With r²SCAN, we obtain for the (001) surface of Rh5Ni4 (I4/mmm) (3.6 Å film) a magnetization M of 1.03 μB per atom.
Calculations on the (010) surface of La2ScTiO6 (P21/c) (11.3 Å film) with GGA-PBEsol yield a magnetization M of 0.10 μB per atom.
With HSE, we obtain for tetragonal IrCs2FCl5(100) (I4mm) (t_film = 3.6 Å) a magnetization M of 0.11 μB per atom.
Calculations on a nanosheet of monoclinic vanadium ditelluride (2-layer) with HSE03 yield a magnetization M of 0.50 μB per atom.
Experimentally, Fe2C (ε) has a saturation moment per atom of 1.15 μB. With GGA-PBEsol, we obtain for orthorhombic diiron carbide (Pbcm) a magnetization M of 0.90 μB per atom.
Calculations on orthorhombic NiCoRu (Pmm2) with optPBE-vdW yield a magnetization M of 0.57 μB per atom.
Calculations on a thin film exposing the (11-20) face of CoFe6 (roughly 10 Å in thickness, corresponding to a {321} face of the cubic parent) with GGA-PBEsol yield a magnetization M of 2.39 μB per atom.
Calculations on monoclinic VHfO4(010) (P21/c) (t_film = 7.7 Å) with HSE yield a magnetization M of 0.17 μB per atom.
Calculations on a (101) film of FeAu4 (about 8 Å thick ({551} on the underlying cubic axes), with Cu for the outermost Au) with DFT-LDA yield a magnetization M of 0.61 μB per atom.
Calculations on the (010) surface of CoAl2TeO8 (Cmmm) (9.5 Å film) with GGA-PBEsol yield a magnetization M of 0.08 μB per atom.
With GGA-PBEsol, we obtain for tetragonal GaMoO4 (I41/a) a magnetization M of 0.17 μB per atom.
With GGA-PBEsol, we obtain for tetragonal FeMnBaP2(100) (I-4m2) (t_film = 3.8 Å) a magnetization M of 0.96 μB per atom.
Calculations on monoclinic ReW2Mo2S9Te (Cm) with HSEsol yield a magnetization M of 0.07 μB per atom.
Measurements on GaMnCo2 (Fm-3m) find a saturation moment per atom of 1.01 μB (cubic Heusler). With rSCAN, we obtain for Heusler GaMnCo2 a magnetization M of 1.09 μB per atom.
Calculations on monoclinic nickel metavanadate (C2/c) with mBEEF yield a magnetization M of 0.22 μB per atom.
Calculations on tetragonal Ni2PtCo(100) (I-4m2) (t_film = 5.4 Å) with HISS (remark: doubtful: the cells may be in different spin or electronic states, so their differences needn't come from the stated change) yield a magnetization M of 1.10 μB per atom.
Calculations on cubic Rh6Mn2B (Fm-3m) with HSE yield a magnetization M of 1.03 μB per atom.
Calculations on the (001) surface of Cr2TeO6 (P42/mnm) (4.6 Å film) with r²SCAN yield a magnetization M of 0.67 μB per atom.
Calculations on trigonal NiPd(11-20) (P3m1) (t_film = 7.9 Å) with HSE (remark: doubtful: the run may have ended in a false, metastable or unconverged electronic or spin state) yield a magnetization M of 0.65 μB per atom.
With r²SCAN, we obtain for monoclinic Ni4PdFe(100) (C2/m) (t_film = 3.8 Å) a magnetization M of 1.16 μB per atom.
Calculations on a (100) film of ScMnSi (about 8 Å thick (on the ordered crystal's own axes), with Cr for the outermost Mn) with GGA-PBEsol yield a magnetization M of 0.76 μB per atom.
With r²SCAN, we obtain for monoclinic Co6CrMnSc4 (C2/m) a magnetization M of 0.71 μB per atom.
Calculations on tetragonal Co4Ta (I4/m) with r²SCAN yield a magnetization M of 1.09 μB per atom.
With HSE, we obtain for C1b RhMnSb(110) (t_film = 6.4 Å) a magnetization M of 1.56 μB per atom.
Calculations on orthorhombic Al5Co6Nb(010) (Cmmm) (t_film = 6.1 Å) with vdW-DF2 (remark: doubtful) yield a magnetization M of 0.10 μB per atom.
Calculations on a thin film exposing the (110) face of AlPt2Mn (around 12 angstroms thick, outermost aluminum swapped out for indium) with HSE yield a magnetization M of 1.14 μB per atom.
With GGA-PBEsol, we obtain for monoclinic IrNa2O4(001) (C2/m) (t_film = 10.4 Å) a magnetization M of 0.14 μB per atom.
With GGA-PBEsol, we obtain for a (101) film of Ta5W4Zn (about 13 Å thick ({510} on the underlying cubic axes), with V for the outermost Ta) a magnetization M of 0.10 μB per atom.
Calculations on monoclinic Ni2Co3O8(100) (C2/m) (t_film = 13.3 Å) with r²SCAN yield a magnetization M of 0.39 μB per atom.
With HSE12s, we obtain for monoclinic RuBa2O2Se2(010) (C2/m) (t_film = 4.0 Å) a magnetization M of 0.29 μB per atom.
With r²SCAN+rVV10, we obtain for tetragonal MnK2Cl4Br2(101) (I4/mmm) (t_film = 11.3 Å) a magnetization M of 0.33 μB per atom.
With GGA-PBEsol, we obtain for a thin film exposing the (110) face of GaCuIrV (around 10 angstroms thick, outermost copper swapped out for manganese) (remark: doubtful) a magnetization M of 0.11 μB per atom.